Computed values

| compound | system | theory | remark | shortest bond from adsorbate W to surface Mo [angstrom] | shortest bond from adsorbate Cl to surface Mo [angstrom] | shortest bond from adsorbate O to surface Mo [angstrom] | largest W-O bond length change upon adsorption [angstrom] | largest W-Cl bond length change upon adsorption [angstrom] |
|---|---|---|---|---|---|---|---|---|
| WOCl4/Mo(110), clean surface | intact molecule, surface coverage 0.89 nm^-2 | r2SCAN+rVV10 | partly dissociated, with a bond stretched by over 18%; at best metastable, as a reacted form is lower in r2SCAN+rVV10 | 2.52 | 2.56 | 2.13 | 0.429 | 0.272 |